{"compound": "aluminum nitride (AlN)", "system": "Zr-vacancy pair (Zr_Al–Vac_Al), +1 charge state, S = 3/2, symmetry close to Cs", "method": "PBEsol on HSE06 geometries", "remark": "the ground state is unsure", "total net spin on aluminum atoms [electrons]": 0.07, "total net spin on nitrogen atoms [electrons]": 2.93, "total net spin on zirconium atoms [electrons]": 0.00}
{"compound": "ordered Hf0.5Zr0.5O2", "space_group": "Pc", "system": "Ti-H pair (Ti_Hf–H_i), polar orthorhombic phase, Hf and Zr in alternate (001) planes, charge 0, spin 1/2, about C1 symmetry, nucleus: Ti with 7 O at 2.08 to 2.36 Å and 1 H at 2.30 Å, part of the defect and with the most spin", "method": "PBEsol on HSE06 geometries", "remark": "not checked against measurements", "⁴⁷Ti quadrupolar coupling constant [MHz]": 49.6}
{"compound": "rs-GaN with 16.7 cation% Mg and 8.33 cation% Ta", "system": "fully relaxed, single Ga36Mg8Ta4N48 SQS", "method": "r2SCAN", "remark": "not checked against measurements", "cell parameter a [angstrom]": 4.267}
{"compound": "Ir_3 cluster on hydroxylated α-Al2O3(0001) with 15.3 bridging OH groups per nm²", "system": "most stable structure located, not reacted with the substrate", "method": "r²SCAN+rVV10", "remark": "this method missed its lab check; the intact adatom is only metastable", "per-atom dissociation energy of the supported cluster into isolated adatoms [eV]": 2.22, "reaction energy for cluster(N) → cluster(N−1) + isolated adatom, all adsorbed [eV]": 3.38}